Q: What does vdW-DF3-opt2 give for tetragonal Zr-Mn-Hg compound Zr2MnHg (#123) (external pressure of 7.5 GPa)?
A: The volume is 17.7 Å³ per atom.

Task: estimate the HSE result for cubic Hf-Ni-Pd-Al compound Hf4NiPd7Al4 (#215).
Answer: volume 16.0 Å³ per atom